First-principles data

Crystal; Symmetry; System; Theory; Remark; Result
CdI2-type HfS2; -; substitutional Al on the Hf site, atoms exchanged with reservoirs of the pure elements; r2SCAN+rVV10 with HSE06 band edges; not checked against measurements; "defect formation energy at mid-gap 2.89 eV; preferred defect charge q with the electron chemical potential at mid-gap -1 e"
amorphous HfO2 surface with an OH density of 6.7 nm⁻²; -; "reaction HfCl4 → HfCl3* + Cl* at a full inhibitor layer of (dimethylamino)trimethylsilane (bound by SiMe3(NMe2) + H* → SiC3H9* + C2H7N; 2.5 per nm²), 1.19 nm² surface unit cell"; r2SCAN+rVV10; "not checked against measurements; one patch of a glass that a learned potential made"; reaction energy with the products still adsorbed, referenced to the separated reactants -1.49 eV
rutile SnO2; P4_2/mnm, no. 136; O interstitial, energetically preferred configuration in each charge state; DD-r2SCAN; not checked against measurements; "trap level E_t − E_v (+1/0) 1.39 eV; pressure coefficient of ε(+1/0) − E_V -15 meV/GPa; pressure dependence of the (+1/0) level depth below E_C, d(E_C − E_T)/dP 69 meV/GPa"
α-cristobalite SiO2(101) with 4.9 single silanols per nm²; -; band of the O-H stretch of hydrogen-bonded OH bonded to Si (one mode per cell) at the reacting site after the step O-H* + RuCp2 → O-Ru(C5H5)* + CpH, 1.6 nm² cell; rev-vdW-DF2; "such values missed their lab check in r2SCAN+rVV10; the product may have lower forms"; harmonic frequency 3371 cm⁻¹
t-HfO2 (space group P42/nmc) with 6.25% Ce placed in adjacent cation planes in turn, the planes perpendicular to c of the polar phase; -; Hf30Ce2O64 periodic cell, no epitaxial constraint, relaxed lattice; PBEsol; -; "smallest pseudocubic lattice constant 5.068 Å; intermediate pseudocubic lattice constant 5.070 Å; max(a_pc, b_pc, c_pc) 5.183 Å"
amorphous Ga-Zn oxide (Ga:Zn = 1:2); -; "O atom (bonded to 2 Ga and 1 Zn; 2.60 Å from the defect) at interstitial H (charge -1; as H on metal; nearest metals Zn at 1.7 Å, Zn at 1.7 Å, Zn at 2.6 Å, Ga at 2.6 Å and Zn at 3.4 Å)"; r2SCAN; "such values missed their lab check; a learned potential made the glass; usually not the lowest form at this charge"; "¹⁷O QCC (C_Q) 4.58 MHz; EFG asymmetry parameter η 0.75"
amorphous In-Ga-Zn-O (In:Ga:Zn = 4:2:3); -; "O atom (bonded to 1 Ga and 3 Zn; 3.77 Å from the defect) at interstitial H (charge -1; as a hydroxyl; nearest metals In at 2.6 Å, In at 2.7 Å, In at 2.8 Å, In at 2.8 Å and Zn at 3.1 Å)"; r2SCAN; "not checked against measurements; a learned potential made the glass; it may ionize in a larger cell; metals trap two of the electrons, and in HSE06 such forms are almost never as stable as charge +1; includes a lasting rearrangement of the glass; without the cell's charged background, about 0.2 eV higher per unit of positive charge; with the core hole its sign may differ"; "O 1s XPS binding energy shift (initial-state approximation) referenced to the mean of all O sites in the defect-free film -0.33 eV; ΔE_B(O 1s, initial state) with respect to the same site in the defect-free cell -0.07 eV"
As• defect bonded to one each of Al, Ga and In near the Al2O3/In0.5Ga0.5As(001) (As-terminated) interface; -; 1.0 Å into the In0.5Ga0.5As from interface 2, the lower As-terminated (001) face of In0.5Ga0.5As against Al2O3, total charge 0, reaction: As-H + HF → As-F + H2; RPBE; "one path at one site in one model; an end point may not be fully relaxed; more than one step, with one saddle converged; not checked against measurements"; back-reaction barrier, E_b,rev 0.16 eV
orthorhombic Hf0.5Zr0.5O2(100) on amorphous SiO2; -; "Hf atom (bonded to 6 O at 2.04 to 2.30 Å; 0.9 Å into the orthorhombic Hf0.5Zr0.5O2 from the interface) in a stack"; HSE06 ΔSCF; "atoms' shifts narrowly missed their lab check; one small model of the interface; the alloy is an ordered stand-in; the frozen core made Hf's shifts 21% too large in test molecules"; Hf 4f core-level shift relative to the mean binding energy inside orthorhombic Hf0.5Zr0.5O2 0.60 eV
CoAl(110) slab with one Ta atom substituted at the Co site 4.1 Å below its Al/Co-terminated surface; -; -; rev-vdW-DF2; run without spin, though it may be magnetic; "Δz of Ta from the topmost clean-surface atoms (positive outward) -3.94 Å; off-center displacement of Ta 0.20 Å; shortest Ta–Co distance 2.60 Å; shortest Ta–Al distance 2.61 Å; Bader net atomic charge Q(Ta) -0.27 e; greatest distance moved by a host atom 0.32 Å"
thermal ALD of Mo on Mo(110) from MoCl5, then SiH(CH3)3; -; doses: 10 Pa for 2 s then 100 Pa for 10 s, with 5 s purges; a mean-field microkinetic model on r2SCAN+rVV10//rev-vdW-DF2 (worse than guessing on published processes); "this model missed its lab check; saturation is unsure, as dense layers rebuild the surface; no growth of Mo, with solid C favoured; that may be false, as this functional puts deposition too far uphill; not yet steady"; net Mo loading per cycle at T = 100 °C 0.00 atoms/nm²
gas-phase dissociation Si(OH)(OtBu)3 → Si(OtBu)3 + OH; -; -; r2SCAN-D4//ωB97X-D3(BJ); not checked against measurements; dissociation energy at 0 K 5.63 eV
AlN; -; substitutional Sc on the Al site, atoms exchanged with reservoirs of the pure elements; rev-vdW-DF2 with HSE06 band edges; not checked against measurements; "defect formation energy at mid-gap 0.20 eV; preferred defect charge q with the electron chemical potential at mid-gap 0.00 e"
Al(N(CH3)2)Br adsorbed on Al-terminated Al3Ti(110); -; -; rev-vdW-DF2; -; "net Bader charge of the adsorbate -0.65 e; work function change upon adsorption at one adsorbate per 1.4 nm² -0.11 eV; highest harmonic wavenumber of the adsorbate 2982 cm⁻¹"
gaseous SnCl2(py); -; name: dichloro(pyridine)tin; binary-encounter-Bethe (BEB) theory on Hartree-Fock orbitals with an ωB97M-V threshold; not checked against measurements; "peak electron-impact TICS 21.8 Å²; electron energy E_max at peak ionization cross section 70 eV"
the reaction hfac* + CH3CH2OH* → Hhfac* + CH3CH2O* on Ir(111); -; Hhfac: hexafluoroacetylacetone (enol), hfac: hexafluoroacetylacetonate; optB88-vdW//rev-vdW-DF2; "the same calculation in rev-vdW-DF2 missed its lab check; a lower minimum lies just before the saddle; the top lies below the separated reactants or products"; activation barrier from reactants adsorbed at infinite separation -0.02 eV
an O vacancy near the interface of amorphous SiO2 on amorphous InGaZnO4 (model 2); -; 1.8 Å into the amorphous SiO2 from interface 1, total charge 0, reaction: Si-Si + H2O → Si-OH + H-Si; HSE06; "one path at one site in one model; the bonds that change differ from those named; may include a change elsewhere in the stack; more than one step, with one saddle converged; not checked against measurements"; apparent activation energy relative to the separated neutral site and gas-phase H2O 0.22 eV
Gd-doped layered hexagonal AlN (16.7% of cation sites, layers held flat); -; epitaxial constraint: wurtzite-phase (0001), biaxial strain +3%, single quasirandom configuration, Al40Gd8N48; r2SCAN+rVV10; -; "effective coordination of Al atoms 3.8; mean bond length at Al sites 1.902 Å; effective coordination of Gd atoms 4.6; mean bond length at Gd sites 2.229 Å; effective coordination of N atoms 3.5; mean bond length at N sites 1.918 Å"
gas-phase reaction Se(SiH3)Cl → SeCl + SiH3; -; -; PBE0-D3(BJ); -; "bond strength as the dissociation enthalpy at T = 298 K 288.1 kJ mol⁻¹; entropy change of the reaction at 298 K and 1 bar 141 J/(mol K)"
GaAs; F-43m, no. 216; ordered alloy formed by replacing 1 out of every 4 As atoms with P, charge-neutral Ga4As3P cell with P-43m symmetry, sheared on the (111) plane in the [11-2] direction, remaining stresses relaxed to zero; r2SCAN; on a k-mesh that may miss the band edges; "calculated HOMO–LUMO gap under 17.5% shear strain (zero if the impurity introduces free carriers) 0.30 eV; calculated HOMO–LUMO gap under 21% shear strain (zero if the impurity introduces free carriers) 0.07 eV; calculated HOMO–LUMO gap under 24.5% shear strain (zero if the impurity introduces free carriers) 0.00 eV; calculated HOMO–LUMO gap under 28% shear strain (zero if the impurity introduces free carriers) 0.00 eV; calculated HOMO–LUMO gap under 31.5% shear strain (zero if the impurity introduces free carriers) 0.00 eV; calculated HOMO–LUMO gap under 35% shear strain (zero if the impurity introduces free carriers) 0.00 eV"
hydrolysis of the Si–O bond of Si(CH3)(OH)2-OSiH3 (a low-k organosilicate cluster model) in aqueous solution; -; associative reaction in pure water with 3 more waters included explicitly; LC-ωPBE-D3(BJ)/SMD//B3LYP-D4; "this method missed its lab check; the change with temperature is unreliable"; "log10 of the Eyring rate constant per bond (s⁻¹) in pure water at 80 °C -4.8; log10 of the Eyring rate constant per bond (s⁻¹) in pure water at 160 °C -3.3"
Ti substituting for Ni at the Σ3 (112)[1-10] symmetric tilt grain boundary in CsCl-type NiAl; -; 1.24 solute atoms per nm²; PBEsol; not checked against measurements; segregation energy relative to the equivalent site in bulk NiAl (negative if bound), most stable site -0.67 eV
silicon-rich hydrogenated amorphous silicon nitride (SiN:H) with 13% H (modelled as Si52N56H16); -; reaction Si-N + HF → Si-F + H-N of one molecule with one Si-N bond, at one 1.75 Å bond picked as typical, with the attacked Si bonded to 4 N, and the leaving N to 3 Si at angles of 118° and 127° to the bond; PBE0-D3(BJ) on r2SCAN+rVV10 geometries; the glass is a bond-switching model; "calculated Γ-point band gap of the cell before the molecule is introduced 4.08 eV; calculated E_g(Γ) of the cell in the reactant complex 4.05 eV"
amorphous SiO2 on single-layer MoS2; -; "Si atom (bonded to 4 O at 1.54 to 1.67 Å; 1.5 Å from the defect's centre; 2.0 Å into the amorphous SiO2 from the interface) at an O dangling bond (backed by one Si) (charge -1; 0.7 Å into the amorphous SiO2 from the interface) in a stack"; HSE06 ΔSCF on HSE06+D3(BJ) geometries; "atoms' shifts narrowly missed their lab check; one small model of the interface; the frozen core made Si's shifts 12% too large in test molecules"; defect-induced shift in the Si 2p binding energy of the same atom -2.35 eV
reaction CrOCl(g) → CrCl(g) + O(g); -; -; B2GP-PLYP-D3(BJ)//ωB97X-D3(BJ); "not checked against measurements; spin-contaminated"; dissociation energy at 0 K 4.55 eV
AuAl2; Fm-3m; H trapped at a vacancy of Au, H next to 4 Al; r2SCAN; rough, from a coarse k-mesh; Ω_rel -9.7 Å3
H interstitial in amorphous In-Ga-O (In:Ga = 1:1); -; number of atoms: 180, sample index: 7, Fermi level: CBM, reference: ½H2; HSE06; "a learned potential made the glass; the activation energy is too high, to judge by measurements"; combined formation (lowest) and long-range migration energy, E_f + E_b, in the +1 charge state 0.36 eV
the gas-phase reaction YCp3(NCMe) → YCp3 + MeCN; -; NCMe: acetonitrile; CCSD(T)//PBE0-D3(BJ); not checked against measurements; bond strength as the dissociation enthalpy at T = 298 K 63.8 kJ mol⁻¹
gas-phase dissociative electron attachment e⁻ + RhCp(CO)(NCMe) → RhCp(NCMe)⁻ + CO; -; NCMe: acetonitrile; ωB97M-V//ωB97X-D3(BJ); "not checked against measurements; spin-contaminated"; thermochemical onset at 0 K 1.66 eV
gas-phase dissociative ionization e⁻ + IrCp(CO)(PF3) → IrCp(PF3) + CO⁺ + 2 e⁻; -; -; r2SCAN-D4//ωB97X-D3(BJ); "not checked against measurements; a ground state's spin is unsure"; thermochemical onset at 0 K 17.07 eV
bare amorphous InGaZnO4; -; "C atom (in C6H16NSi; bonded to H, 2 C and N; one of 2 alike) of reacted SiH3(NiPr2) (split into C6H16NSi (on Ga and O) and H (on Zn)), coverage 0.86 per nm²"; HSE06 ΔSCF on r2SCAN+rVV10 geometries; "not checked against measurements; one small patch, and a learned potential made the glass; other products may be lower"; core-level C 1s binding-energy shift (relative to C bonded to H, N and 2 C in gaseous SiH3(NiPr2)) 0.81 eV
As2Se3; C2/m; P on Se's site, on the 4i site with 3 As neighbours at a mean 2.64 Å; r2SCAN+rVV10 with HSE06 band edges; this method missed its lab check; "trap level E_t − E_v (+1/−1) 0.16 eV; trap depth E_c − E_t (+1/−1) 0.90 eV"